Calculated properties

C7Hf2Nb2Ta3 [I4mm] by TM -> near-Fermi-level density of states (DOS, window half-width ≈ 0.4 eV) 0.299 states/eV per atom